r²SCAN+rVV10 shifted to the HSE06 gap predicts that C<sub>10</sub>H<sub>11</sub>BrClNO<sub>3</sub> in P2<sub>1</sub> has a refractive index at long wavelengths of 1.74, an electronic permittivity of 3.02, a refractive index at 589 nm of 1.77, a birefringence at long wavelengths of 0.262, a birefringence at 589 nm of 0.291 and a Abbe number of 31. r²SCAN+U predicts that A-site-ordered perovskite Cu3Fe4O12Tb has a bulk over shear modulus of 2.06, a longitudinal sound speed of 7.41 km/s, a transverse sound speed of 4.03 km/s, a mean sound speed of 4.49 km/s, a Debye temperature of 621 K and a minimum lattice thermal conductivity of 1.9 W/(m K). r²SCAN+rVV10 predicts that GaMo<sub>3</sub>Te<sub>3</sub> (gallium molybdenum telluride) in P6<sub>3</sub>/m has a band centre from the Fermi level (filled shells, Te 5s) of -12.03 eV, an electrons per atom (filled shells, Te 5p) of 4.3 and a band centre from the Fermi level (filled shells, Te 5p) of -3.58 eV. DFT-r2SCAN gives WCr intermetallic in Imma a volume of 13.9 Å³/atom. r²SCAN+rVV10 gives Y2ScTe4 in C2/m a net moment of 0.00 μB/atom. DFT-r2SCAN gives HfNi<sub>4</sub> intermetallic in P4/mmm a magnetisation of 0.15 T and a spin polarisation at Fermi level of -80 %. DFT-r2SCAN predicts that CrNiRuRh intermetallic in Pmmm (remark: metallic, and in good metals electrons carry most of the heat) has a bulk over shear modulus of 1.68, a longitudinal sound speed of 5.90 km/s, a transverse sound speed of 3.40 km/s, a mean sound speed of 3.77 km/s, a Debye temperature of 479 K and a minimum lattice thermal conductivity of 1.3 W/(m K). DFT-r2SCAN gives Hf3Zr2As2 in C2/m a volume of 20.2 Å³/atom.